Simulation summary

Within vdW-DF, AgO4I (space group I-42m) (biaxially strained by +2% in the (001) plane, cell otherwise fixed) is found to have an energy relative to the unstrained cell of 3.851 meV/atom and a mean in-plane stress, positive in tension of 1.506 GPa.
Within DFT (r2SCAN), W3Ge2Si4 (space group Fmm2) (+0.8% biaxial strain in the (010) plane) is found to have an energy relative to the unstrained cell of 2.980 meV/atom and a mean in-plane stress, positive in tension of 4.295 GPa.
Within SevenNet-0 (machine-learned potential), KLaTiO4 (space group P4/nmm) (-0.8% biaxial strain in the (001) plane) is found to have an energy relative to the unstrained cell of 0.848 meV/atom and a mean in-plane stress, positive in tension of -1.176 GPa.
t-selenium (+3.6% biaxial strain parallel to (11-20)) was studied in r²SCAN+rVV10, where its energy relative to the unstrained cell equals 11.84 meV/atom and its mean in-plane stress, positive in tension equals 1.994 GPa.
WSSe (space group P-6m2) (+1.6% biaxial strain parallel to (0001)) was studied in r²SCAN+D3(BJ), where its energy relative to the unstrained cell equals 8.167 meV/atom and its mean in-plane stress, positive in tension equals 4.119 GPa.
Within DFT (r2SCAN), SnSiO4 (space group Cc) (+1.2% uniaxial strain along [010]) is found to have an energy relative to the unstrained cell of 0.062 meV/atom and a uniaxial stress, positive in tension of 0.512 GPa.
Within DFT-LDA, ZrTi2Zn2Sn2 (space group Fmmm) (-2% biaxial strain parallel to (010)) is found to have an energy relative to the unstrained cell of 12.86 meV/atom and a mean in-plane stress, positive in tension of -6.160 GPa.
Within MEAM (force field), titanium aluminide (space group P-6m2) (+2% biaxial strain parallel to (0001)) is found to have an energy relative to the unstrained cell of 6.775 meV/atom and a mean in-plane stress, positive in tension of 3.224 GPa.